* carborundum (F-43m), coherent twin boundary on (111), rotation twin: r2SCAN with an RPA correction (remark: not checked against measurements) planar fault energy 4.9 mJ/m²